Computed values

With GFN1-xTB (tight binding), we obtain for a neutral vacant Nb site (Va_Nb) in NbMoSSe₃ (#156) (24-atom supercell) an average DOS within approximately ±0.4 eV of the Fermi level of 0.600 states/eV per atom.
With GGA-PBEsol, we obtain for a neutral Ni antisite on the Hf site (Ni_Hf) in HfNi₄As₂ (#136) (28-atom supercell) an average DOS within approximately ±0.4 eV of the Fermi level of 0.696 states/eV per atom.
With optB88-vdW, we obtain for WO₂ (tungsten dioxide) (#14) an average DOS within approximately ±0.4 eV of the Fermi level of 0.227 states/eV per atom.
Calculations on Ge substituting for Si (Ge_Si) (4-fold site) in CoNiSi₄ (#166) (dopant: Ge, 6.25%) with DFT-LDA yield an average DOS within approximately ±0.4 eV of the Fermi level of 0.198 states/eV per atom.
With DFT-LDA, we obtain for Ag substituting for Au (Ag_Au) (next to 8 Cu and 4 Pd) in PdAu₂Cu₅ (#123) (site fraction 1/8) an average DOS within approximately ±0.4 eV of the Fermi level of 0.279 states/eV per atom.
Calculations on RuCuAl2 (Cmme) with DFT-LDA yield an average DOS within approximately ±0.4 eV of the Fermi level of 0.450 states/eV per atom.
Calculations on C substituting for B (C_B) in AlB2-type niobium diboride (25% C doping, +1.2% biaxial strain in the (0001) plane) with AM05 yield an average DOS within approximately ±0.4 eV of the Fermi level of 0.401 states/eV per atom.
With r²SCAN, we obtain for O substituting for N in AlMo3C2N2 (P-3m1) (12.5% O) an average DOS within approximately ±0.4 eV of the Fermi level of 0.239 states/eV per atom.
With DFT-LDA, we obtain for Ta3B2 (P4/mbm) an average DOS within approximately ±0.4 eV of the Fermi level of 0.290 states/eV per atom.
Calculations on ZrLi (P4/nmm) with PW91 yield an average DOS within approximately ±0.4 eV of the Fermi level of 0.807 states/eV per atom.
With DFT-LDA, we obtain for a neutral Al antisite on the In site (Al_In) in Sc₃InAl₂Sb₆ (#99) (48-atom supercell) an average DOS within approximately ±0.4 eV of the Fermi level of 0.435 states/eV per atom.
Calculations on CoAl₅ (#10) with GGA-PBEsol yield an average DOS within approximately ±0.4 eV of the Fermi level of 0.412 states/eV per atom.
With GGA-PBEsol, we obtain for Hf₂TiVO₈ (#2) (remark: doubtful) an average DOS within approximately ±0.4 eV of the Fermi level of 0.277 states/eV per atom and a spin polarisation in the vicinity of the Fermi level of 95.97 %.
With r2SCAN+D3(BJ), we obtain for NbWS₂Se₂ (#187) (remark: doubtful) an average DOS within approximately ±0.4 eV of the Fermi level of 0.399 states/eV per atom.
With revPBE+D3(BJ), we obtain for La substituting for Sr (La_Sr) in SrGa₂ (strontium digallide) (#191) (site fraction 1/8) an average DOS within approximately ±0.4 eV of the Fermi level of 0.448 states/eV per atom.
Calculations on a neutral vacant Al site (Va_Al) in Al₂Pd₃ (#139) (25-atom supercell) with GGA-PBEsol yield an average DOS within approximately ±0.4 eV of the Fermi level of 0.369 states/eV per atom.